According to r2SCAN+rVV10, AlEt3 adsorbed on Si0.5Ge0.5(100), with OH on each dimer's Si and H on its Ge, on alternate sides of the row (coverage 0.82 per nm², intact) (remark: not checked against measurements; one random arrangement of the alloy; counts from the monomer, though the vapour can be largely dimers; at best metastable, as a reacted form is lower in r2SCAN+rVV10) has an adsorption energy (negative if bound) of -1.51 eV.
At the HISS level, an As dangling bond (backed by two Ga) with added Cl near the interface of Al2O3 on As-terminated GaAs(001) (0.7 Å into the GaAs from interface 1, the upper As-terminated (001) face of GaAs against Al2O3) (remark: one site in one model; the site was built around H, so may be tight; a lower structure may be missing; the passivant doesn't stay bonded at the defect; the defect moves or rebonds away from this site; not checked against measurements) shows a passivation reaction energy (negative if exothermic) exchanging atoms with Cl2 molecules (Fermi level at mid-gap of GaAs) of -2.31 eV and a passivation reaction energy (negative if exothermic) from HCl, releasing 1/2 H2 (Fermi level at mid-gap of GaAs) of -1.30 eV.
According to r2SCAN+rVV10, HCOOH adsorbed on hydroxylated α-quartz SiO2(0001) with 9.7 geminal OH groups per nm² (undissociated, 0.70 molecules/nm²) has a deformation energy of the surface of 0.64 eV, a deformation energy of the adsorbate of 0.12 eV, an interaction energy of the deformed adsorbate and surface of -1.39 eV, a nonlocal dispersion term of the adsorption energy of -0.13 eV, a zero-point energy change on adsorption of 0.05 eV and a highest harmonic wavenumber of the adsorbate of 3059 cm-1.
At the one-shot HSE06 on r2SCAN+rVV10 orbitals and geometries level, an m-ZrO2 (100) slab in vacuum (P21/c, 5 cation layers) (pristine surface) (remark: this method missed its lab check; the k-mesh can miss a band edge) shows an ionisation energy (from the bulk band edge, face with the higher vacuum level) of 8.51 eV and an ionisation energy (from the bulk band edge, face with the lower vacuum level) of 8.24 eV.
According to HSE06, low-density amorphous InGaZnO4 (5.24 g/cm³) with an O vacancy (168-atom model no. 2) (remark: a learned potential made the glass; not checked against measurements) has a long-range migration barrier from the deepest site (charge +2) of 1.55 eV.
According to rev-vdW-DF2, Ti(NH2)I3(ads) → TiI3(ads) + NH2(ads) on mixed-terminated (N/Ti) TiN(100) (remark: this method missed its lab check) has an activation barrier from the adsorbed reactant of 1.67 eV.
According to r2SCAN+rVV10, an F atom (bonded to Si of the surface) of reacted SiF4 (split into F3Si (on Si) and F (on Si)) on clean Si(100)-p(2×2) with buckled dimers (at a coverage of 0.85/nm²) (remark: other products may be lower) has a bond length F-Si (to the surface) of 1.61 Å and a height above the adsorbate-free surface's top heavy atom of 1.2 Å.
According to r2SCAN+rVV10, tetragonal ZrO2 (P42/nmc) in which strontium takes 6.25% of the metal sites by successively filling neighboring metal planes normal to the polar phase's c axis and is compensated by vacancies at 3.12% of the oxygen positions (Zr30Sr2O62 supercell, zero stress) (remark: the tetragonal cell is distorted, and is tetragonal only on average) has a mean Bader charge of Sr of 1.61 e, a mean Bader charge of Zr of 2.69 e and a mean Bader charge of O of -1.35 e.
At the transition-state theory on optB88-vdW//r2SCAN+rVV10 level, the reaction GaMe3 → C3H8Ga* + H* (by C-H scission; GaMe3 = trimethylgallium) at a full inhibitor layer of butanethiol (bound by BuSH → C4H9S* + ½ H2; 5.9 per nm²), less one molecule per cell, on Mo (110), bare (1.54 nm² supercell, gas pressure 10 Pa) (remark: not checked against measurements; from a constrained structure, not a true saddle; other bonds change too; the top may be a constrained point on the way into the layer; with estimated vibrations) shows a log10 of the reverse rate constant in s⁻¹ (250 °C) of 0.3.
According to r2SCAN+rVV10, freestanding 2H-WSe2 (monolayer, 2% biaxial compressive strain) with one W interstitial inside the sheet has a most stable charge with Fermi level in mid gap of 0.00 e.
At the DLPNO-CCSD(T)/CBS//B3LYP-D4 plus ωB97M-V/SMD solvation level, the aqueous reaction H2O + Si(SiH3)2(OSiH3)2 → Si(OH)(SiH3)(OSiH3)2 + SiH4 (undissociated molecules at 1 mol/L in pure water, no explicit solvent) (remark: checked against only a few measurements) shows a Gibbs energy of reaction at 25 °C of -123.1 kJ/mol.
At the HISS + transition-state theory with a kT/h prefactor level, an Si2=N• dangling bond near the Si4O5N2/Si(001) interface (4.6 Å into the amorphous Si4O5N2 from interface 2, total charge 0, reaction: N• + H2 → N-H + H) (remark: one path at one site in one model; not checked against measurements) shows a log10 of the zero-point-corrected reverse rate per second (at 125 °C) of 1.8 and a log10 of the zero-point-corrected reverse rate per second (at 400 °C) of 6.6.
According to optB88-vdW//rev-vdW-DF2, surface-bound C6H6 on (10-11)-oriented hexagonal MoSi2 with silicon termination (remark: the same calculation in rev-vdW-DF2 missed its lab check on binding energies) has a harmonic free energy of adsorption at 10 Pa (200 °C) of 0.50 eV, a harmonic free energy of adsorption at 10 Pa (300 °C) of 0.71 eV and a harmonic free energy of adsorption at 10 Pa (400 °C) of 0.92 eV.
According to r2SCAN, O interstitial near the amorphous HfO2/amorphous InGaZnO4 interface (a-HfO2 side, 3.9 Å from interface 1, nearest neighbors 3 Hf and 1 O (q = +2), 3 Hf (q = -2)) (remark: one site in one model; shallow levels aren't counted; includes a wider rearrangement of the stack; the defect moves or rebonds away from this site; its depth differs with its charge) has a stable charge with the Fermi level at the VBM of amorphous InGaZnO4 of 2 e and a stable charge with the Fermi level at the CBM of amorphous InGaZnO4 of -2 e.
According to r2SCAN+rVV10//rev-vdW-DF2, the surface dissociation step SiCl3F* + * → SiCl2F* + Cl* on Ni/Si-terminated NiSi(111) (remark: not checked against measurements) has a reaction energy (each species adsorbed separately) of -1.57 eV.
According to RPBE//rev-vdW-DF2, the reaction Ru(C2H5)Cp(CO)2* → RuCp(CO)2* + C2H5* on Ru(0001) precovered with 7.5 NH per nm² (1.59 nm² cell) has an energy of the transition state relative to the gas-phase reactant of 2.20 eV and an energy of the transition state less that on the clean surface, both relative to the gas of 1.89 eV.
According to r2SCAN+rVV10, pseudomorphic tungsten on platinum (110) (3 ML coverage) (remark: the program warned about an electronic state; the slab's magnetism may be an artefact) has a work function of 4.45 eV, a shortest distance from the first layer to substrate Pt of 2.69 Å, a Bader charge per atom of the first layer of 0.75 e, a magnitude of the top layer's Hirshfeld spin moment per atom of 0.26 μB and a top layer's d-band centre relative to the Fermi level of 0.10 eV.
According to PBEsol, Au migration by the interstitial mechanism in 4H-SiC (P63mc) (path: the lowest for long-range travel within one plane, charge -1) (remark: a rival form or path lies close; not checked against measurements) has a migration volume (positive if pressure raises the barrier) of 3.7 Å³, a slope of the migration barrier with tensile biaxial strain in the (001) plane of -88 meV/%, a slope of the migration barrier with tensile strain under uniaxial stress along [100] (minimum over orientations) of -135 meV/% and a slope of the migration barrier with tensile strain under uniaxial stress along [100] (maximum over orientations) of 104 meV/%.
At the r2SCAN level, a Pt(111)/a-SiO2/Pt(111) sandwich structure (remark: one small model of the interface) shows a number of Bader electrons gained by the electrode per interface area of 0.09 per nm².
According to rev-vdW-DF2, SiClI2* decomposition to SiI2* + Cl* on the Si termination of C49-TiSi2(021) in the a < c < b cell setting (remark: this method missed its lab check; the surface itself rearranges; an adsorbate has partly split; the barrier may be far too high, as the path may not begin at the reactant's lowest pose) has an activation barrier from the adsorbed reactant of 0.78 eV.
At the r2SCAN+rVV10//rev-vdW-DF2 level, the reaction Ta((CH3)3CN)(N(CH3)2)3* → Ta(N(CH3)2)3* + (CH3)3CN* on Si-terminated TaSi2(10-12) (remark: this method puts whole depositions too far uphill) shows a reaction energy (each species adsorbed separately) of -1.50 eV.
At the a collision-limit estimate on PBE0-D3(BJ) level, the gas-phase reaction ZrCl4(OMe2) → ZrCl4 + Me2O (remark: not checked against measurements) shows a log10 of an upper bound on the high-pressure rate constant in s⁻¹ (200 °C) of 10.5, a log10 of an upper bound on the high-pressure rate constant in s⁻¹ (300 °C) of 11.7 and a log10 of an upper bound on the high-pressure rate constant in s⁻¹ (400 °C) of 12.5.
According to ωB97M-V//ωB97X-D3(BJ), gaseous NCl2Br (name: bromodichloroamine) (remark: not checked against measurements; spin-contaminated) has an anion vertical detachment energy (the anion is much stretched) of 3.32 eV.
According to r2SCAN on HSE06 geometries, Cl at the O position complexed with a missing O atom in α-aluminum(III) oxide (No. 167) (charge 0, spin 1/2, about C1 symmetry, nucleus: O with 3 Al at 1.78 to 1.86 Å, 2.56 Å from the atom with the most spin) has a quadrupole coupling eQVzz/h of ¹⁷O of 3.23 MHz and a net spin on the atom (in its Voronoi cell) of 0.057 electrons.
According to PBEsol ΔSCF on r2SCAN+rVV10 geometries, a surface Hf atom (bonded to 6 O, and to C of the adsorbate; 3.2 Å below the adsorbate-free surface's top heavy atom) beside intact adsorbed 1,3-dimethylimidazol-2-ylidene on amorphous HfO2 with 6.7 OH per nm² (coverage 0.84 per nm²) (remark: its lab check passed, but had no case like this; one small patch, and a learned potential made the glass; less sure for a transition metal in a compound) has a core-level Hf 4f7/2 binding-energy shift (relative to the substrate's own line) of 0.11 eV.
According to PBEsol (partly with r2SCAN force constants) + T-matrix and Boltzmann transport, Mg at the Al position in AlSb (aluminium antimonide) (charge -1, defect conc. 1E20 cm-3, w/o free-carrier scattering) (remark: the same calculation in r2SCAN missed its lab check on dopants that give free carriers) has a mean phonon-defect scattering rate from the mass change alone (0.5 THz) of 4.1e-05 ns⁻¹, a mean phonon-defect scattering rate from the mass change alone (1 THz) of 0.00089 ns⁻¹, a mean phonon-defect scattering rate from the mass change alone (1.5 THz) of 0.013 ns⁻¹, a mean phonon-defect scattering rate from the mass change alone (2 THz) of 0.048 ns⁻¹ and a mean phonon-defect scattering rate from the mass change alone (3 THz) of 0.019 ns⁻¹.
At the PBE0-D3(BJ)//ωB97X-D3(BJ) level, gaseous Mo(SiH3O)(OH)Br2 (remark: the singlet is spin-contaminated, so the true gap may be twice this) shows an energy of the singlet relative to the triplet of 34.3 kJ/mol.
At the ωB97M-V//ωB97X-D3(BJ) level, the gas-phase dissociative ionization e⁻ + COBr2 → CBr2⁺ + O + 2 e⁻ (remark: not checked against measurements) shows a thermochemical threshold energy at 0 K of 16.11 eV.
According to HSE06, a Si vacancy near the interface of SiO2 on the polar faces of 4H-SiC (model 4) (3.8 Å into the 4H-SiC from interface 2, the C face, (000-1), of 4H-SiC against SiO2, at a site bonded to 4 C) (remark: one site in one model; the defect moves or rebonds away from this site) has a net spin moment (charge state +2) of 0.00 μB and a shortest distance across the vacancy, C-C (charge state +2) of 1.51 Å.
According to HSE06 (relaxed in HSE06), a single F-for-O substitution in an amorphous oxide with cation composition In:Ga:Zn = 1:1:4 (EF = EC, relative to ½F2 and ½O2, O site bonded in the pristine host to Zn at 1.87, 1.92 and 1.93 Å and In at 2.24 Å) (remark: a learned potential made the glass; not checked against measurements; one site in one model) has a formation energy (charge +1) of -0.55 eV and a formation energy (charge -1) of 0.41 eV.
According to LAK on r2SCAN geometries, an O atom (bonded to 5 Zn; to 4 Zn without the defect; 2.85 Å from the defect) at interstitial H (charge -1; as a hydroxyl; nearest metals Zn at 2.4 Å, Zn at 2.4 Å, Zn at 2.6 Å, Zn at 2.8 Å and Zn at 2.9 Å) in amorphous InZnO_x (In/Zn = 1/5) (remark: such values missed their lab check; a learned potential made the glass; it may ionize in a larger cell; metals trap two of the electrons, and in HSE06 such forms are almost never as stable as charge +1; includes a lasting rearrangement of the glass; the sign means little, as η is near 1) has a quadrupole coupling C_Q of ¹⁷O of 2.44 MHz.
At the rev-vdW-DF2 level, the band of the antisymmetric Si-H stretch of SiH3 bonded to Si (one mode per cell) at the reacting site after the step Si2H6(g) → Si2H5* + H* (at the two atoms of one dimer (bare Si and bare Si)) on clean Si0.25Ge0.75(001)-2×1 (2.5 nm² cell) (remark: the product may have lower forms) shows a mean length of the stretching bonds of 1.496 Å.